r²SCAN gives trigonal Cs<sub>2</sub>LiInF<sub>6</sub> [No. 164] (+0.75% shear strain between [11-20] and [0001]) an energy relative to the unstrained cell of 0.019 meV/atom and a shear stress of 0.044 GPa.

r²SCAN predicts that wurtzite AlN (-0.75% biaxial strain in the (11-20) plane) has an energy relative to the unstrained cell of 1.561 meV/atom and a mean in-plane stress, positive in tension of -3.211 GPa.

SCAN predicts that hexagonal RbAlPH [No. 186] (-1.5% biaxial strain in the (0001) plane) has an energy relative to the unstrained cell of 3.638 meV/atom and a mean in-plane stress, positive in tension of -1.789 GPa.

GGA-PBEsol gives orthorhombic Cs<sub>2</sub>AgAs [No. 63] (+1.5% biaxial strain in the (001) plane) an energy relative to the unstrained cell of 1.601 meV/atom and a mean in-plane stress, positive in tension of 0.474 GPa.

SG4 predicts that wurtzite BeO [No. 186] (+2% uniaxial strain along [1-100]) has an energy relative to the unstrained cell of 3.154 meV/atom and a uniaxial stress, positive in tension of 7.647 GPa.

GGA-PBEsol gives cubic BAs [F-43m] (+1.12% shear strain between [110] and [001]) an energy relative to the unstrained cell of 0.796 meV/atom and a shear stress of 1.680 GPa.

GGA-PBEsol predicts that Zn2Cd3SSe4 [Imm2] (-0.75% biaxial strain in the (001) plane) has an energy relative to the unstrained cell of 0.506 meV/atom and a mean in-plane stress, positive in tension of -0.435 GPa.

PET-OMat-S (machine-learned potential) predicts that monoclinic ordered CdGeAs<sub>0.5</sub>P<sub>1.5</sub> [No. 5] (+2% uniaxial strain along [100]) has an energy relative to the unstrained cell of 2.044 meV/atom and a uniaxial stress, positive in tension of 1.378 GPa.

TM gives rock-salt YN [Fm-3m] (-3% uniaxial strain along [001]) an energy relative to the unstrained cell of 14.71 meV/atom and a uniaxial stress, positive in tension of -11.13 GPa.

PET-OMat-S (machine-learned potential) gives R-Nb<sub>2</sub>O<sub>5</sub> (-3% uniaxial strain along [001], other dimensions held) an energy relative to the unstrained cell of 10.04 meV/atom and a uniaxial stress, positive in tension of -8.021 GPa.

BEEF-vdW gives cubic RbTcF<sub>6</sub> [No. 225] (+2% biaxial strain in the (110) plane) an energy relative to the unstrained cell of 0.606 meV/atom and a mean in-plane stress, positive in tension of 0.310 GPa.

r²SCAN gives tetragonal Na<sub>2</sub>TlNbO<sub>4</sub> [No. 121] (-2% biaxial strain in the (001) plane) an energy relative to the unstrained cell of 2.619 meV/atom and a mean in-plane stress, positive in tension of -1.192 GPa.